{"formula": "Cd4SeTe6Zn3", "sg": "R3m, #160", "case": "Sb_Te defect (site 3 of 6), 1 out of 18", "xc": "r2SCAN", "lattice parameter a [angstrom]": 4.440, "unit-cell edge length c [angstrom]": 77.10, "⟨dNN⟩ (dopant site, 4-fold coordination) [angstrom]": 2.705, "ΔV_atom/V_atom [%]": -0.192}
{"formula": "AuGaLa6", "sg": "C2/m, #12", "xc": "HSE06", "DOS within ~0.4 eV of EF [states/eV per atom]": 0.774}